Calculated properties

An O atom (bonded to 2 Ga; 2.21 Å from the defect) at an O vacancy (charge +2; the missing O was bonded to 2 Ga and 1 Zn; nearest metals Zn at 2.2 Å, Ga at 2.7 Å, Ga at 3.3 Å, Ga at 3.5 Å and Zn at 3.5 Å) in a-GaZnO (Ga:Zn = 2:1) was studied in LAK on r2SCAN geometries (remark: such values missed their lab check; a learned potential made the glass), where its ¹⁷O quadrupole coupling constant (C_Q) equals 4.35 MHz.

Within HSE06 on r2SCAN geometries, an O atom (bonded to 1 In, 1 Ga and 1 Zn; 3.76 Å from the defect) at interstitial H (charge -1; as a hydroxyl; nearest metals Ga at 2.5 Å, In at 2.6 Å, In at 2.7 Å, In at 3.0 Å and In at 3.2 Å) in amorphous In-Ga-Zn-O (In:Ga:Zn = 2:3:1) (remark: such values missed their lab check; a learned potential made the glass; it may ionize in a larger cell; metals trap two of the electrons, and in HSE06 such forms are almost never as stable as charge +1) is found to have a ¹⁷O quadrupole coupling constant (C_Q) of 3.79 MHz.